Computed values

hybrid DFT (HSE06) run on gallium phosphide, vacancy–O defect pair (V_Ga–O_P), charge -1, spin 1/2, about C1 symmetry, nucleus: P with 3 Ga at 2.33 to 2.37 Å, with the most spin (remark: the isotropic part lacks core polarization) finished: isotropic ³¹P hyperfine coupling a = 535 MHz, axial ³¹P hyperfine coupling b (A∥ = a + 2b) = 137 MHz